orthorhombic silver thiogallate, cobalt atom occupying a gallium lattice site by DD-RSH-CAM => transition level above valence band (0/-1) 0.24 eV, transition level below conduction band (0/-1) 2.71 eV
ScAg2 (001) [I4/mmm], top layer Ag, then Sc by r2SCAN => surface energy 1.50 J/m²
CaRu2As2 (101) [I4/mmm], top layer half a plane of Ca, then Ru by r2SCAN => tensile surface stress averaged over directions 0.3 N/m
chalcopyrite BeGeP2, beryllium vacancy, defect formation energy minimized over growth conditions by r²SCAN with HSE06 band edges (remark: further charges may be stable) => formation energy with Fermi level at valence band top (charge +3) 2.11 eV, formation energy with Fermi level at valence band top (charge +2) 1.69 eV, formation energy with Fermi level at valence band top (charge +1) 1.88 eV, formation energy with Fermi level at valence band top (charge 0) 2.48 eV, formation energy with Fermi level at valence band top (charge -1) 2.94 eV, formation energy with Fermi level at valence band top (charge -2) 3.89 eV
LuRu3O9 (001) [P2_1/m], top layer half a plane of Ru, then O, from the bulk band edges by HSE06 => ionization energy 7.72 eV
Pb2ZrTiO6 (PZT 50/50) [R3m], interstitial tantalum by r²SCAN with HSE06 band edges => unpaired electrons (charge +5) 0.00, unpaired electrons (charge +4) 1, unpaired electrons (charge +3) 0.00
Li2Ti6O13 [C2/m], Mg on Li's site, in the growth that favours it most by r²SCAN with HSE06 band edges (remark: further charges may be stable) => formation energy with Fermi level in mid gap -0.76 eV
BiSiTe3 [R-3], (0001) surface, ending in 3 Te over Si by r²SCAN+rVV10 => surface energy 0.14 J/m²
Y0.35Sc0.65VO4 [I4_1/a], random alloy by HSE06 => computed band gap with spin-orbit coupling 4.14 eV, computed least direct gap 4.14 eV, computed gap bowing 0.30 eV
HfNb3O6 [R-3], carbon atom occupying an oxygen lattice site, 18f (0.02, 0.2, 0.67), growth conditions giving the lowest defect formation energy by r²SCAN with HSE06 band edges => formation energy with Fermi level at valence band top (charge +2) 2.97 eV, formation energy with Fermi level at valence band top (charge -2) 5.15 eV
Na14LiBa14N6 (111) [Fm-3m], top layer 3 Na, then Ba by r2SCAN => work function 2.45 eV
γ-manganese(II) sulfide (10-10) [P6_3mc], top layer MnS, then MnS, from the bulk band edges by r2SCAN => ionization energy 6.09 eV